Task: estimate the r2SCAN meta-GGA result for interstitial C at the Σ3 (112)[1-10] symmetric tilt grain boundary in L12 Al3Sc (solute coverage 1.22 atoms/nm²).
Answer: d_min(C-Al) 1.98 Å, d_min(C-Sc) 2.18 Å and grain boundary expansion relative to the clean boundary, measured along the boundary normal 0.02 Å

Q: What does r2SCAN meta-GGA give for the Ti-C pair (Ti on Al's site and interstitial C) in CuAl2 [I4/mcm] (θ phase structure, 96-site supercell, 4.03 Å apart, sharing no host neighbours, C beside 4 Al)?
A: The shortest C-Al interatomic distance is 1.94 Å.